Calculated properties

## vacuum-separated HfO2 (101) slab containing 8 cation planes and constructed from the non-centrosymmetric orthorhombic structure (space group Pca2_1), polarization along c, 2 F⁻ adsorbed on the positive surface and 2 O replaced by F on the negative surface per 36 Å² cell
one-shot HSE06 on r2SCAN+rVV10 orbitals and geometries results
remark: not checked against measurements; it may have no barrier to the lower form; only metastable
ionization potential change ΔI compared with the bare slab (bulk valence band top to vacuum level, both faces averaged): 0.38 eV

## a free-standing (110) film of 6 cation layers cut from tetragonal (P42/nmc) ZrO2, indexed on a 3.6 × 3.6 × 5.2 Å cell, with 3 H2O taken up on each face per 26 Å² cell
one-shot HSE06 on r2SCAN+rVV10 orbitals and geometries results
remark: not checked against measurements; some molecules are loosely bound and turn easily; sensitive to the arrangement of H
ionization potential change ΔI compared with the bare slab (bulk valence band top to vacuum level, both faces averaged): -1.92 eV

## vacuum-separated Hf0.5Zr0.5O2 (101) slab containing 8 cation planes and constructed from the non-centrosymmetric orthorhombic structure (space group Pca2_1), [001] polar axis, Hf and Zr on alternating atomic planes, H2O adsorbed on both surfaces at 3 per 37 Å² each
one-shot HSE06 on r2SCAN+rVV10 orbitals and geometries results
remark: not checked against measurements; it may have no barrier to the lower form; sensitive to the arrangement of H; only metastable
ionization potential change ΔI compared with the bare slab (bulk valence band top to vacuum level, both faces averaged): -0.63 eV